Simulation summary

SCAN gives rhombohedral Sb2Te3 (R-3c) a calculated bandgap energy of 0.00 eV. Measurements on Sb2Te3 (phase not stated) find a band gap of 0.3 eV (approximate value, p-type).
r2SCAN gives triclinic Mg3S5SeZn3 (P1) a mean atomic volume of 21.6 Å3/atom.
AM05+U gives K2CdTiO4 (I-4) an average electron effective mass of 0.69 m0.
SevenNet-0 (machine-learned potential) predicts that Al4ZrGeS10 (Amm2) has a ΔEf of -0.89 eV atom⁻¹.
SCAN gives orthorhombic AlGaIn2Sb4 (Amm2) (-0.5% (001) biaxial strain) a calculated bandgap energy of 0.00 eV.
r²SCANh predicts that Sr2CrTaO6 (P4/mbm) (remark: not the ground state; doubtful: it includes the strain energy of another functional's geometry) has a configurational energy (I4/m ordering taken as zero) of 35.24 meV/atom.
GW (G0W0 from r²SCAN) predicts that orthorhombic I2Pb (Pnma) has a calculated Eg^dir of 3.279 eV. When I2Pb (hexagonal, P-3m1) is measured, the band gap is 2.3 eV (300 K, direct).
vdW-DF3-opt2 gives tetragonal Ba2HfO4 (I4/mmm) a calculated bandgap energy of 3.39 eV.